r2SCAN predicts that an O atom (bonded to 2 Ga and 1 Zn; 3.78 Å from the defect) at interstitial H (charge -1; as H on metal; nearest metals Ga at 1.6 Å, Ga at 2.7 Å, Ga at 3.2 Å, Ga at 3.2 Å and Zn at 3.4 Å) in amorphous Ga-Zn oxide (Ga:Zn = 5:1) (remark: not checked against measurements; a learned potential made the glass; usually not the lowest form at this charge; includes a lasting rearrangement of the glass; without the cell's charged background, about 0.2 eV higher per unit of positive charge; with the core hole its sign may differ) has an initial-state O 1s binding-energy shift (relative to its element's mean in the defect-free film) of -0.87 eV and an initial-state O 1s binding-energy shift (relative to the same atom without the defect) of -0.45 eV.
r2SCAN-D4/SMD//B3LYP-D4 gives the wet-etch step in which H3PO4 in water breaks the Al-P bond of the AlP cluster model Al(OH)2(H2O)-PH2 (3 additional explicit waters, etchant concentration 1 mol/L, via initial coordination of the entering group to the metal) (remark: this method missed its lab check; the change with temperature is unreliable; the metal has fewer neighbors than in many solids, so may react far more easily than its film; the metal may hold too few waters; ωB97M-V's barriers on metals are below measured ones) a log10 of the Eyring rate per bond in s⁻¹ (80 °C, 1 mol/L of etchant) of 10.0 and a log10 of the Eyring rate per bond in s⁻¹ (160 °C, 1 mol/L of etchant) of 10.5.
r2SCAN+rVV10 gives initially bare Pd(100), after adsorbing 19.8 Cl per nm² (1.21 nm² cell) (remark: a rebuilt layer, which a real surface needn't reach; from a provisional projection; its electronic state is in doubt; r2SCAN+rVV10's magnetism here may be an artefact) a mean ICOHP of the intact back bonds to Pd before the modification (lifted surface Pd bonded to 4 Cl of the added atoms) of -1.06 eV and a mean ICOHP of the intact back bonds to Pd after the modification (lifted surface Pd bonded to 4 Cl of the added atoms) of -0.09 eV.
r2SCAN-D4/SMD//B3LYP-D4 predicts that the aqueous oxidation of the Si-As bond of SiF3-AsH2 (a cluster model of arsenic-doped silicon) by peracetic acid (3 additional explicit waters, etchant concentration 1 mol L⁻¹, via a stepwise oxidation mechanism, not the lowest route located) (remark: this method missed its lab check; rough, as a constrained structure stands in for a saddle) has a Gibbs energy barrier at 25 °C (largest rise from the reactants or any minimum reached first) of 37.2 kJ/mol.
HSE06 gives a Pd substitutional in cubic diamond (C) (spin state with total moment 0 μB for defect charge +2 and 1 μB for defect charge +1) (remark: such energies were too low in their lab check) a vertical emission energy if radiative (electron capture at charge +2) of 4.07 eV, a vertical photoionization energy (electron release from charge +1) of 4.60 eV, a vertical emission energy if radiative (hole capture at charge +1) of 0.69 eV and a vertical photoionization energy (hole release from charge +2) of 1.22 eV.
harmonic transition-state theory on optB88-vdW//rev-vdW-DF2 gives the reaction H2O* + O* → 2 OH* on Al/Cu-terminated η2-CuAl(001) (axes b < c < a) (remark: the same calculation in rev-vdW-DF2 missed its lab check on barriers) a log10 of the forward rate constant in s⁻¹ (200 °C, per site at unit coverages) of 11.3, a log10 of the forward rate constant in s⁻¹ (300 °C, per site at unit coverages) of 11.5, a log10 of the forward rate constant in s⁻¹ (400 °C, per site at unit coverages) of 11.7 and a log10 of the backward rate constant in s⁻¹ (300 °C, per site at unit coverages) of 4.2.
HISS gives an O vacancy with added H and F near the interface of monoclinic HfO2(001) on amorphous SiO2 (0.2 Å from interface 1 in m-HfO2) (remark: one site in one model; the defect moves or rebonds away from this site; includes a wider rearrangement of the stack; not checked against measurements) a binding energy (positive if bound) relative to a free H atom and a free F atom (charge +2 before and after) of 6.12 eV, a binding energy (positive if bound) relative to a free H atom and a free F atom (Fermi level at the VBM of monoclinic HfO2) of 6.12 eV and a binding energy (positive if bound) relative to a free H atom and a free F atom (Fermi level at mid-gap of monoclinic HfO2) of 6.12 eV.
BEEF-vdW on rescaled rev-vdW-DF2 geometries predicts that boron outdiffusion at the tungsten (100) surface (1.2 B/nm², subsurface (≤ 2.15 Å deep) → surface, most stable site of each) (remark: not checked against measurements; a host atom moved far off its site; the saddle leads to a state with a displaced host atom) has an overall barrier (without zero-point energy) of 0.78 eV.
RPBE ΔSCF on r2SCAN+rVV10 geometries gives a surface Mo atom (bonded to 10 Mo, and to Al of the adsorbate; 0.1 Å below the adsorbate-free surface's top heavy atom) beside the adsorbed product of the step AlHMe2 → AlMe2* + H* on bare Mo(110) (coverage 0.89 per nm²) (remark: its lab check passed, but had no case like this; the product may have lower forms) a core-level Mo 3d5/2 binding energy (from the Fermi level, calibrated to one measured line) of 227.48 eV and a core-level Mo 3d5/2 binding-energy shift (relative to the substrate's own line) of -0.41 eV.
rev-vdW-DF2 predicts that Ni at the Rh(111)/bilayer graphene coincidence interface (solute coverage of one atom per 0.81 nm², surface unit cells matched 13:16, relative rotation 13.9°, -1.6% and -1.6% strain on graphene) (remark: not checked against measurements; an idealized interface, with no sites tried inside the graphene) has a segregation energy from a substitutional site in bulk Rh (negative if bound) (most stable site) of -0.07 eV.
rev-vdW-DF2 predicts that the band of the Hf-O stretch of OH bonded to Hf (one mode per cell) at the reacting site before the step Hf-O-H* + Hf(NMe2)4 → Hf-O-Hf(NMe2)3* + HNMe2 (earlier: HfCl4 binds at O-H and loses Cl as HCl, then H2O replaces the grafted group's Cl with OH, releasing HCl (three times)) on α-cristobalite SiO2(101) with 4.9 single silanols per nm² (1.6 nm² cell) has a mean length of the stretching bonds of 1.925 Å.
r2SCAN+rVV10 predicts that the band of the O-H stretch of weakly hydrogen-bonded OH bonded to Si (one mode per cell) at the reacting site after the step O-H* + Hf(NMe2)4 → O-Hf(NMe2)3* + HNMe2 on OH-terminated 4H-SiC(0001) (one OH per surface Si atom) (1.0 nm² surface cell) (remark: an idealized termination; the product may have lower forms; rough for a hydrogen-bonded group) has an anharmonic wavenumber (Morse estimate) of 3508 cm-1.
HSE06 gives a Mg–Y defect pair (Mg_Hf–Y_Hf) in monoclinic HfO2 (charge 0, spin 1/2, about C1 symmetry, nucleus: Hf with 7 O at 2.09 to 2.26 Å, 3.1 Å from the atom with the most spin) (remark: the isotropic part lacks core polarization) an isotropic ¹⁷⁷Hf hyperfine coupling a of -6.99 MHz and an axial ¹⁷⁷Hf hyperfine coupling b (A∥ = a + 2b) of 0.32 MHz.
RPBE//rev-vdW-DF2 predicts that Al(CH3)3 adsorbed on Ru(0001) precovered with 2.5 acac per nm² (1.59 nm² cell, acac: acetylacetonate) (remark: the same calculation in rev-vdW-DF2 missed its lab check on clean surfaces; an adsorbed state may be short-lived; the clean surface's cell may differ in width; it binds differently on the clean surface) has a change in adsorption energy from the clean surface (positive if weaker) of 0.12 eV.
harmonic transition-state theory on optB88-vdW//rev-vdW-DF2 gives the reaction SiCH3* → CH3* + Si* on Si-terminated HfSi(210) (axes b < c < a) (remark: the same calculation in rev-vdW-DF2 missed its lab check on barriers) a log10 of the forward rate constant in s⁻¹ (200 °C) of 5.5, a log10 of the forward rate constant in s⁻¹ (300 °C) of 6.7, a log10 of the forward rate constant in s⁻¹ (400 °C) of 7.5 and a log10 of the backward rate constant in s⁻¹ (300 °C, per site at unit coverages) of 9.6.
r2SCAN predicts that an In atom (with a share of the trapped electrons; neighbours O at 2.16, 2.21, 2.25 and 2.45 Å; nearest metal In at 2.89 Å; 2.93 Å from the defect) at interstitial H (charge -1; as a hydroxyl; nearest metals Zn at 2.4 Å, Zn at 2.9 Å, In at 2.9 Å, Zn at 2.9 Å and In at 3.0 Å) in a-InZnO (In:Zn = 1:3) (remark: not checked against measurements; a learned potential made the glass; it may ionize in a larger cell; metals trap two of the electrons, and in HSE06 such forms are almost never as stable as charge +1; includes a lasting rearrangement of the glass; without the cell's charged background, about 0.2 eV higher per unit of positive charge; with the core hole its sign may differ) has an initial-state In 1s binding-energy shift (relative to its element's mean in the defect-free film) of 0.19 eV and an initial-state In 1s binding-energy shift (relative to the same atom without the defect) of 0.06 eV.
harmonic transition-state theory on r2SCAN+rVV10//rev-vdW-DF2 predicts that the formation of 2 N* from surface-bound N2 on the (211) facet of Ir with NH already adsorbed at an areal density of 9.1 nm⁻² (supercell area of 1.09 nm²) (remark: the same calculation in rev-vdW-DF2 missed its lab check on clean surfaces' barriers; the layer rearranges into a higher form than its reference, and a lower one may exist; the barrier may be too high, as the path starts above the reactants' lowest state) has a log10 of the forward rate constant in s⁻¹ (200 °C) of -14.3, a log10 of the forward rate constant in s⁻¹ (300 °C) of -9.7 and a log10 of the forward rate constant in s⁻¹ (400 °C) of -6.6.
r2SCAN gives a He interstitial defect in Ta in P42/mnm (most favorable position, He 4-fold coordinated by Ta) a vibrational energy ħω of He in the fixed host (lowest of three modes) of 41 meV, a vibrational energy ħω of He in the fixed host (middle of three modes) of 55 meV and a vibrational energy ħω of He in the fixed host (highest of three modes) of 79 meV.
PBEsol on r2SCAN geometries gives an extra Sr atom in porous organosilicate glass (SiCOH) with two methyl groups to three Si (Fermi level at mid-gap) (remark: not checked against measurements; the glass is a bond-switching model) a most stable charge state of 2 e.
DD-r2SCAN predicts that a Ge–H defect pair (Ge_Si–H_i) in beta-N4Si3 (net magnetization 1 μB (q = -2), 0 μB (q = -3), metastable geometry for q = -3) (remark: it has rearranged away from the named sites; one charge is never the lowest (negative U); the pair isn't bound at some charges) has a mass-weighted displacement ΔQ between the charge states (-2/-3) of 2.13 amu^½ Å and a largest displacement of an atom between the charge states (-2/-3) of 0.20 Å.
r2SCAN+rVV10 gives a Mo interstitial defect in Al2AsSb in P-4m2 (ordered phase of the alloy) a distance from the Mo atom to its nearest neighbour, Al (charge +2) of 2.71 Å, a distance from the Mo atom to its nearest neighbour, Al (charge +1) of 2.66 Å and a distance from the Mo atom to its nearest neighbour, Al (charge 0) of 2.64 Å.
r2SCAN with HSE06 band edges gives Pb on B's site in BN in F-43m (with the pure elements as reservoirs) (remark: not converged with the cell's size; not checked against measurements) a formation energy with Fermi level in mid gap of 14.63 eV and a most stable charge with Fermi level in mid gap of 1 e.
ωB97M-V//r2SCAN+rVV10 gives SiH2(NEt2)2 adsorbed on hydroxylated β-Ga2O3(010), with 5.8 terminal OH and 5.8 bridging OH per nm² (undissociated, 0.49 molecules/nm²) (remark: not checked against measurements; at best metastable, as a reacted form is lower in r2SCAN+rVV10) an adsorption energy (negative if bound) of -1.17 eV.
PBEsol gives H diffusion along the coincidence interface of Ru(0001) with N-terminated wurtzite AlN(000-1) (4:3 supercell match, relative rotation 30°, with the strain (0.5% and 0.5%) applied to AlN) (remark: the same calculation in r2SCAN missed its lab check; an idealized interface) a migration barrier of the interstitial H (along [2-1-10]) of 0.53 eV and a migration barrier of the interstitial H (along [01-10]) of 0.53 eV.
r2SCAN+rVV10 gives a wurtzite Al0.67Sc0.33N(0001) thin-film capacitor with its top and bottom Mo(110) electrodes shorted together (8 cation planes thick, ordered alloy with zigzag chains of the rarer cation, bcc Mo strained to fit the film, single domain, with Ga in place of all the outermost cations at its top interface, at the top electrode) (remark: this method missed its lab check; an interface reacted; includes any change in the interface's bonding) a change in the electron barrier on polarization switching (pointing away from the electrode minus toward it) of -1.40 eV and an effective screening length of -0.054 Å.
r2SCAN on r2SCAN+rVV10 geometries gives a surface N atom (bonded to Al, and to C of the adsorbate; 1.9 Å above the adsorbate-free surface's top heavy atom) beside reacted W(CO)6 (split into C6O5W (on Al and N) and O (on Al)) on clean (10-10) surface of AlN (adsorption density 1.08 nm⁻²) (remark: other products may be lower) a Bader charge of N (ground state) of -1.60 e and a Bader charge of N (with the core hole, counting its charge) of -1.33 e.
rev-vdW-DF2 gives an ordered monolayer of the amine C4H11N (R-NH2 → RNH2*, R = butyl) on bare β-Mo2N(001) (5.54 molecules per nm², 1 per cell) (remark: not checked against measurements; r2SCAN+rVV10's magnetism here may be an artefact; the uncoated surface has a lower, rebuilt form) a reaction energy per molecule (from the uncoated surface and the gas, negative if favourable) of -1.31 eV and a reaction energy per area (from the uncoated surface and the gas, negative if favourable) of -7.3 eV/nm².
PBEsol on HSE06 geometries predicts that a Si dangling bond (backed by three Si) (charge -1; 0.5 Å into the Si from the interface; nearest its centre are Si at 0.0 Å, Si at 2.4 Å and Si at 2.4 Å) in a stack of compressively strained SiO2/Si(001) (1.5% biaxial) (remark: atoms' shifts narrowly missed their lab check; one small model of the interface) has an initial-state Si 2p binding-energy shift caused by the defect (one atom 3.6 Å from the defect's centre) of -0.27 eV, an initial-state Si 2p binding-energy shift caused by the defect (mean over 2 atoms 3.7 Å from the defect's centre) of -0.40 eV, an initial-state Si 2p binding-energy shift caused by the defect (mean over 3 atoms 3.9 Å from the defect's centre) of -0.37 eV, an initial-state O 1s binding-energy shift caused by the defect (mean over 2 atoms 4.0 Å from the defect's centre) of -0.29 eV, an initial-state Si 2p binding-energy shift caused by the defect (one atom 4.0 Å from the defect's centre) of -0.38 eV and an initial-state O 1s binding-energy shift caused by the defect (one atom 4.1 Å from the defect's centre) of -0.33 eV.
PBEsol on r2SCAN geometries gives Be diffusion by exchange with a vacancy in Mo3Si in Pm-3n (substitutional on the Mo site, paired with V_Mo) (remark: the same calculation in r2SCAN missed its lab check; an upper bound) an activation energy of diffusion at a fixed vacancy concentration of 1.45 eV.
rev-vdW-DF2//r2SCAN+rVV10 gives the etch reaction AgCl(s) + CH3OH(g) → Ag(OCH3)(g) + HCl(g) of bulk crystalline AgCl in Fm-3m (remark: only r2SCAN+rVV10 has a lab check's verdict) an overall reaction energy per atom removed of 3.43 eV.
LAK on r2SCAN geometries gives an O atom (bonded to 2 Ga and 1 Zn; to 3 Ga and 1 Zn without the defect; 2.89 Å from the defect) at interstitial H (charge +1; as a hydroxyl; nearest metals Zn at 2.2 Å, Zn at 2.4 Å, In at 2.6 Å, Zn at 2.6 Å and Ga at 2.9 Å) in amorphous In-Ga-Zn oxide (In:Ga:Zn = 1:3:2) (remark: such values missed their lab check; a learned potential made the glass; the sign means little, as η is near 1) a quadrupole coupling C_Q of ¹⁷O of -2.87 MHz.
LAK on r2SCAN geometries predicts that a Zn atom (bonded to 4 O; 3.72 Å from the defect) at interstitial H (charge -1; as H on metal; nearest metals Zn at 1.6 Å, Zn at 1.9 Å, In at 2.2 Å, Zn at 3.0 Å and In at 3.4 Å) in a-InZnO (In:Zn = 1:2) (remark: such values missed their lab check; a learned potential made the glass; usually not the lowest form at this charge) has a quadrupole coupling C_Q of ⁶⁷Zn of 22.3 MHz.